InP, Mn in an interstitial position by r2SCAN+rVV10 with HSE06 band edges (remark: a lower state may be missing; less sure for a partly filled d or f shell) -> (2+/1+) CTL above the VBM 1.40 eV, (2+/1+) CTL below the CBM 0.01 eV
InSb, Ru at the In position by r2SCAN+rVV10 with HSE06 band edges (remark: an unsure finite-size correction; spin-orbit coupling matters here, and is left out; less sure for a partly filled d or f shell; this method missed its lab check) -> (1+/0) CTL above the VBM 0.32 eV, (1+/0) CTL below the CBM 0.04 eV
zinc-blende CSi, Sb at the Si position by DD-RSH-CAM + a hydrogenic model with r2SCAN's band mass (remark: this method missed its lab check) -> (1+/0) CTL above the VBM 2.40 eV, (1+/0) CTL below the CBM 0.04 eV
t-O2Zr, Re at the Zr position by DD-RSH-CAM (remark: spin-orbit coupling matters here, and is left out; less sure for a partly filled d or f shell) -> (3+/2+) CTL above the VBM 2.72 eV, (3+/2+) CTL below the CBM 3.95 eV, (2+/1+) CTL above the VBM 3.21 eV, (2+/1+) CTL below the CBM 3.46 eV, (1+/0) CTL above the VBM 4.45 eV, (1+/0) CTL below the CBM 2.22 eV
2H-Se2W, Ag at the W position by DD-RSH-CAM (remark: less sure for a partly filled d or f shell; a lower state may be missing) -> (1+/0) CTL above the VBM 0.26 eV, (1+/0) CTL below the CBM 1.24 eV, (0/1−) CTL above the VBM 0.60 eV, (0/1−) CTL below the CBM 0.91 eV, (1−/2−) CTL above the VBM 1.15 eV, (1−/2−) CTL below the CBM 0.36 eV
O2 on S's site in free-standing monolayer GaS by r2SCAN+rVV10 (remark: such values missed their lab check) -> (0/1−) CTL above the VBM 3.05 eV, (0/1−) CTL below the CBM -0.24 eV, absolute (0/-1) transition level (vacuum level = 0) -3.45 eV
GeSi3 [P-4m2], Co on Ge's site, an ordered alloy by HSE (remark: less sure for a partly filled d or f shell; this method missed its lab check) -> (0/1−) CTL above the VBM 0.49 eV, (0/1−) CTL below the CBM 0.44 eV
HfO4Zr [No. 65], N in an interstitial position by DD-RSH-CAM (remark: a lower state may be missing; a charge may not be stable; this method missed its lab check) -> (2+/1+) CTL above the VBM 2.57 eV, (2+/1+) CTL below the CBM 3.88 eV, (1+/0) CTL above the VBM 2.76 eV, (1+/0) CTL below the CBM 3.69 eV